[r2SCAN] Fe5Si2Ti(1 1 3) surface [P4/mmm]: specific surface energy = 2.33 J/m^2
[r2SCAN] Ag35Sr(10-10) surface [P-6m2]: specific surface energy = 0.80 J/m^2
[r²SCAN+rVV10] NaBiS2 [C2/c], neutral Bi vacancy, Bi-rich: ΔEf = 3.45 eV
[r2SCAN] La2Ru(0 0 1) surface [Pnma] (remark: on (001), C next to La, H to La and Ru): r2SCAN activation energy for CH4 dissociation from the gas phase = 0.74 eV, DFT-r2SCAN reaction barrier for CH4 dissociation from the adsorbed molecular precursor = 0.85 eV, energy of the CH4 dissociation transition state with the r2SCAN functional = 0.74 eV, CH4 dissociated-state energy with the fragments next to each other (r2SCAN meta-GGA) = -0.41 eV
[r2SCAN] La2Pd4Ga3 [Cmce]: V/N = 19.2 A^3/atom
[r2SCAN] B4Nb4ReW(1 2 1) surface [P4/m]: specific surface energy = 3.33 J/m^2
[HSE06+D3] BiCaCsMgTe [Pnma]: total magnetic moment per atom = 0.00 Bohr magnetons per atom
[r2SCAN] Al4PtRu3 [Pmmm]: total magnetic moment per atom = 0.00 Bohr magnetons per atom
[r²SCAN+rVV10] Al2BiTe4 [P4/nnc]: total magnetic moment per atom = 0.00 Bohr magnetons per atom
[r2SCAN] B4O12Th3 [I-43d]: V/N = 11.7 A^3/atom
[r²SCAN+rVV10] Br2CdCl3Tl3 [C2/m]: total magnetic moment per atom = 0.00 Bohr magnetons per atom
[r2SCAN] LaO6Ru2Sr [Pmn2_1]: calculated VBM–CBM gap = 0.00 eV
[r2SCAN] CuLa11Nb4O28 [P1]: calculated SOC-corrected band gap = 1.20 eV
[r2SCAN] GdO2Rb [R-3m]: modulus of rigidity = 48 GPa, Young's modulus = 120 GPa
[r2SCAN] Ti16N15 [P4/mmm]: density ρ = 5.35 g cm⁻³, signed distance to the hull of all other phases (positive above) = 6 meV atom⁻¹, energy of cohesion = 6.64 eV/atom, DOS at EF = 0.43 per eV per atom
[r2SCAN] C2NTi2W [P6_3/mmc]: calculated VBM–CBM gap = 0.00 eV